First-principles data

SrAg2Zn (space group R-3m, #166), (11-20) slab, 4.5 Å thin film by r²SCAN+SOC -> mean density of states in a window of roughly ±0.2 eV centred on EF 0.278 states/eV per atom
AgTeSe4 (space group P2/c, #13), (110) slab, 11.9 Å thin film by r2SCAN -> mean density of states in a window of roughly ±0.2 eV centred on EF 0.401 states/eV per atom
WNiSi, (001) film, ca. 10 Å thick, in the ordered crystal's own setting, outermost W sites occupied by Ti by r2SCAN -> mean density of states in a window of roughly ±0.2 eV centred on EF 0.710 states/eV per atom
Hf5In (space group P4/mmm), (110) surface, 8.8 Å film by MS-B86bl -> mean density of states in a window of roughly ±0.2 eV centred on EF 1.120 states/eV per atom
BaAg5Zn2 (space group Immm, #71), (010) slab, 3.8 Å thin film by r2SCAN (remark: doubtful) -> mean density of states in a window of roughly ±0.2 eV centred on EF 0.636 states/eV per atom
Ag6Al, (101) film, slab thickness ca. 9 Å, Miller indices {771} in the underlying cubic lattice, Au substitution at the outermost Ag positions by GAM (remark: doubtful) -> mean density of states in a window of roughly ±0.2 eV centred on EF 0.307 states/eV per atom
NbPtGe (space group P-6m2, #187), (11-20) slab, 8.6 Å thin film by HSE06 -> mean density of states in a window of roughly ±0.2 eV centred on EF 0.399 states/eV per atom
NbW3Mo6 (space group P21/m), (010) surface, 8.9 Å film by PBEsol -> mean density of states in a window of roughly ±0.2 eV centred on EF 0.751 states/eV per atom
TiCoGe (space group Pnma, #62), (100) slab, 12.3 Å thin film by r2SCAN -> mean density of states in a window of roughly ±0.2 eV centred on EF 0.511 states/eV per atom
TiNb2Cu (space group P4mm, #99), (110) slab, 4.6 Å thin film by HSE06 -> mean density of states in a window of roughly ±0.2 eV centred on EF 0.809 states/eV per atom
MgHfNiZn (space group F-43m, #216), (110) slab, 8.9 Å thin film by HISS+SOC -> mean density of states in a window of roughly ±0.2 eV centred on EF 0.368 states/eV per atom
Ca2LaIr (space group Pnma), (100) surface, 3.8 Å film by PBEsol -> mean density of states in a window of roughly ±0.2 eV centred on EF 0.671 states/eV per atom
ZnAl (space group P4/nmm, #129), (100) slab, 7.0 Å thin film by r2SCAN (remark: doubtful) -> mean density of states in a window of roughly ±0.2 eV centred on EF 0.398 states/eV per atom
VCr8 (space group I4/mmm, #139), (100) slab, 17.0 Å thin film by PBEsol (remark: doubtful: a missing or small moment may come from starting with too little spin, or none) -> mean density of states in a window of roughly ±0.2 eV centred on EF 0.885 states/eV per atom
Sc2ZrAl5 (space group I4/mmm), (100) surface, 8.2 Å film by mBEEF -> mean density of states in a window of roughly ±0.2 eV centred on EF 0.470 states/eV per atom
BaZrIr (space group P4/nmm, #129) by optB88-vdW -> mean density of states in a window of roughly ±0.2 eV centred on EF 0.941 states/eV per atom
Fe4Pt3Pd2 (space group C2/m), (100) surface, 8.0 Å film by BEEF-vdW -> mean density of states in a window of roughly ±0.2 eV centred on EF 0.993 states/eV per atom, maximum atom-resolved spin moment 3.232 Bohr magnetons
Au3In (space group Pmmn, #59), (001) slab, 5.1 Å thin film by HSE06 -> mean density of states in a window of roughly ±0.2 eV centred on EF 0.329 states/eV per atom
MgLaCuGa2 (space group I-4m2, #119), (100) slab, 6.4 Å thin film by PBEsol -> mean density of states in a window of roughly ±0.2 eV centred on EF 0.713 states/eV per atom
VPd3 (space group Pm-3m), (111) surface, 4.4 Å film by PBEsol -> mean density of states in a window of roughly ±0.2 eV centred on EF 1.040 states/eV per atom, maximum atom-resolved spin moment 0.000 Bohr magnetons
Mg4FeRh5 (space group P4/mmm, #123), (101) slab, 6.0 Å thin film by PBEsol -> mean density of states in a window of roughly ±0.2 eV centred on EF 0.815 states/eV per atom, spin polarization ratio near the Fermi energy 15.42 %, maximum atom-resolved spin moment 3.165 Bohr magnetons
Pt2Cu5 (space group C2/c, #15), (001) slab, 17.0 Å thin film by HSE03 -> mean density of states in a window of roughly ±0.2 eV centred on EF 0.274 states/eV per atom
SrLaPt2P2 (space group P-3m1), (11-20) surface, 8.3 Å film by r²SCAN+SOC -> mean density of states in a window of roughly ±0.2 eV centred on EF 0.568 states/eV per atom
Nb4AlC2As (space group P-6m2, #187), (11-20) slab, 4.8 Å thin film by HSE12s -> mean density of states in a window of roughly ±0.2 eV centred on EF 0.470 states/eV per atom
Mn2FeCo (space group I-4m2) by PBEsol (remark: doubtful) -> mean density of states in a window of roughly ±0.2 eV centred on EF 1.022 states/eV per atom, average vF 2.523 10⁵ m/s, spin polarization ratio near the Fermi energy 2.79 %, shear modulus (VRH average) 156.7 GPa, modulus of elasticity (Hill average) 379.6 GPa, elastic tensor component C11 356.9 GPa
NiPtBi2 (space group P-3m1, #164), (10-10) slab, 11.1 Å thin film by HSE06 -> mean density of states in a window of roughly ±0.2 eV centred on EF 0.420 states/eV per atom
Ge3Te4 (space group R-3m, #166), sheet, 2-layer by LDA (remark: doubtful) -> mean density of states in a window of roughly ±0.2 eV centred on EF 0.619 states/eV per atom
Y2Pt2In (space group P4/mbm, #127), (100) slab, 3.8 Å thin film by r2SCAN (remark: doubtful) -> mean density of states in a window of roughly ±0.2 eV centred on EF 0.905 states/eV per atom
FeZn2 (space group I4/mmm, #139), (110) slab, 3.6 Å thin film by LDA -> mean density of states in a window of roughly ±0.2 eV centred on EF 0.451 states/eV per atom, maximum atom-resolved spin moment 2.616 Bohr magnetons
CaCuPtGe2 (space group I-4m2) by rev-vdW-DF2 -> mean density of states in a window of roughly ±0.2 eV centred on EF 0.456 states/eV per atom
MgLa2P2, (100) film, about 12 Å thick (on the ordered crystal's own axes), with Sm for the outermost La by PBEsol -> mean density of states in a window of roughly ±0.2 eV centred on EF 1.668 states/eV per atom, spin polarization ratio near the Fermi energy 71.23 %, maximum atom-resolved spin moment 5.656 Bohr magnetons
Ca2Mg3Ag (space group P6_3/mmc, #194), (10-10) slab, 5.3 Å thin film by r²SCAN+D4 (remark: doubtful) -> mean density of states in a window of roughly ±0.2 eV centred on EF 0.630 states/eV per atom